Calculations on PbZrB<sub>2</sub>O<sub>6</sub> (R-3c) with r²SCAN + SOC yield a spin splitting of the valence band of 0.00 meV, a spin-splitting parameter α of the valence band of 0.00 eV Å, a conduction-band spin splitting of 0.00 meV and a linear spin-splitting coefficient of the conduction band of 0.00 eV Å.
With HSE06, we obtain for GaCu<sub>2</sub>DySr<sub>2</sub>O<sub>7</sub> (Ima2) (remark: 4f moments left out) a largest sphere-integrated Cu moment magnitude of 0.68 Bohr magnetons.
Calculations on NbNi9Sb2 (P4/mmm) with r2SCAN yield a magnetic moment of 0.00 Bohr magnetons per atom.
Calculations on Pu<sub>2</sub>ThC<sub>2</sub> (R-3m) with r2SCAN yield a ρλ figure of merit along the worst transport axis of 461 ×10⁻¹⁶ Ω m².